Computed values

We ran r2SCAN meta-GGA on tetragonal BiSnIn6 (P4/mmm, no. 123) and found that its electrons per atom (filled shells, Sn 5p) is 2.3, its band centre from the Fermi level (filled shells, Sn 5p) is -2.92 eV, its electrons per atom (filled shells, Bi 6s) is 1.8, its band centre from the Fermi level (filled shells, Bi 6s) is -10.69 eV, its electrons per atom (filled shells, Bi 6p) is 3.0 and its band centre from the Fermi level (filled shells, Bi 6p) is -2.86 eV.